Simulation summary

Calculations on the etch step *OH + *OH → *O + H2O(g) (H2O forming from OH and a neighbouring OH; once the site has reacted with 2 HBr) on bare IrO2(110) (1.20 nm² cell) with RPBE//r2SCAN+rVV10 (remark: not checked against measurements; a better way to the gas may need less; a structure isn't fully relaxed; its electronic state is in doubt) yield a desorption energy of the gaseous product of 1.17 eV.

Calculations on the etch step (*N)2(*NH)Si(OH) + HF(g) + HF(g) → (*N)(*NH)SiF(OH) + *NH + HF(g) (HF breaking the Si-N back bond (to *N), with a second HF as the proton's relay) on β-Si₃N₄(0001) with a mixed termination of 6.0 OH nm⁻² and 6.0 NH nm⁻² (computational cell spanning 1.50 nm² in the surface plane) with RPBE//r2SCAN+rVV10 (remark: not checked against measurements; a better way to the gas may need less; the surface is metastable, as it has a lower form) yield a desorption energy of the gaseous product of 0.28 eV.

With rev-vdW-DF2//r2SCAN+rVV10, we obtain for the etch step *TaOF + *F → TaOF2(g) (the Ta is an adatom, and takes F from the terrace) on Ta(110) with a terrace F coverage of 0.8 nm⁻² (simulation cell with a 1.23 nm² cross-section parallel to the surface) (remark: not checked against measurements; its electronic state is in doubt; the open-shell product is less sure; the product is barely a minimum) a desorption energy of the gaseous product of 3.88 eV.

Calculations on the etch step (*NH)(*O)SiF2 + HF(g) + H2O(g) → (*NH)SiF3 + *OH + H2O(g) (HF breaking the Si-O back bond, with H2O as the proton's relay; once the site has reacted with 1 HF) on amorphous Si₂N₂O with NH₂, OH and NH surface densities of 1.7, 3.4 and 3.4 nm⁻², respectively (at the Si whose 1.62 Å bond ruptures, initially bound to F at 1.58 and 1.60 Å, O at 1.62 Å and N at 1.68 Å, lateral cell area 1.18 nm²) with HSE06-D3(BJ)//r2SCAN+rVV10 (remark: not checked against measurements; a better way to the gas may need less; its edge-sharing tetrahedra may be unusually reactive; one patch of a glass that a learned potential made; one site of one small amorphous model; the surface is metastable, as it has a lower form) yield a desorption energy of the gaseous product of 0.45 eV.